DFT results

H₂S on alpha-Al₂O₃(11̄02) bearing 4.1 singly coordinated OH and 4.1 bridging OH per nm² (coverage 0.82 per nm², intact) was studied in r²SCAN+rVV10 (remark: at best metastable, as a reacted form is lower in r2SCAN+rVV10), where its shortest adsorbate–surface S–Al distance equals 2.44 angstrom, its shortest H···O hydrogen-bond distance (adsorbate S-H donor) equals 1.52 angstrom and its largest Δd(S-H) on adsorption equals 0.085 angstrom.

Within r²SCAN+rVV10, SOCl₂ adsorbate on a clean NiAl(110) substrate (coverage 1.08 per nm², intact) (remark: at best metastable, as a reacted form is lower in r2SCAN+rVV10) is found to have a shortest adsorbate–surface S–Al distance of 2.92 angstrom, a largest Δd(S-Cl) on adsorption of 0.009 angstrom and a largest Δd(S-O) on adsorption of 0.001 angstrom.

H₂S adsorbate on a clean AlN(101̄0) substrate (coverage 1.08 per nm², reacted: split into SH (on Al) and H (on N), 1 S-H bond opened) was studied in r²SCAN+rVV10, where its shortest adsorbate–surface S–Al distance equals 2.24 angstrom and its shortest adsorbate–surface H–N distance equals 1.02 angstrom.